Simulation summary

Calculations on CdPtSn in F-43m with MACE-MPA-0 (machine-learned potential) yield a V/N of 22.5 Å3/atom.